Calculated properties

MgSc₂Mn (P4/mmm) | GGA-PBEsol | elastic stiffness c12 50.34 GPa | elastic stiffness c13 45.46 GPa | elastic stiffness c33 77.42 GPa | elastic stiffness c44 45.51 GPa | maximum site-projected spin moment 1.157 Bohr magnetons | Hill-averaged Poisson ratio 0.281
ordered Ta₀.₇₅Nb₀.₂₅Ru₃ (Im3̄m) | GGA-PBEsol | K0 303 GPa
HoTl₃ (Pm3̄m) | HSE | magnetization M 1.03 μB/atom
2H-niobium disulfide, Bi_S, 1 in 16 | PBEsol+DMFT | largest paramagnetic-state d-shell local moment at long times 0.177 Bohr magnetons | largest instantaneous d-electron local moment 1.706 Bohr magnetons
BaSrMgIn (F4̄3m) | GGA-PBEsol | density of states N(E) averaged over approximately EF ± 0.2 eV 0.859 states/eV per atom | average electron speed at the Fermi level 3.648 10⁵ m/s | VRH shear modulus G 14.79 GPa | VRH-averaged elastic modulus E 36.86 GPa | elastic stiffness c11 33.39 GPa | elastic stiffness c12 19.58 GPa
Ni2CuAl4 (R3m), neutral Cu-on-Ni antisite (next to 3 Al, 3 Cu and 6 Ni), 28-atom cell | GGA-PBEsol | density of states N(E) averaged over approximately EF ± 0.4 eV 0.440 states/eV per atom
Ti5RhPd4 (P4/mmm), (110) surface, 8.0 Å film | HSE | calculated energy gap 0.00 eV
BaAg2GaSn (P4/nmm), (100) surface, 11.8 Å film | GGA-PBEsol | density of states N(E) averaged over approximately EF ± 0.2 eV 0.610 states/eV per atom